formula  symmetry  case  theory  VBM depth below vacuum [eV]
monoclinic Cs2Al2P2S  C2/m, No. 12  (110)-oriented surface, thickness t = 11.2 Å  DFT-PBEsol  3.35
orthorhombic K2TlBr3  Immm, No. 71  (001)-oriented surface, thickness t = 7.0 Å  LAK  5.17
tetragonal ordered ZnSe0.5Te0.5  I-42d, No. 122  (110)-oriented surface, thickness t = 14.5 Å  N12-SX  5.77
monoclinic W3Mo2S6Se4  Cm, No. 8  2D form, 1 monolayer  r²SCAN+D3(BJ)  5.74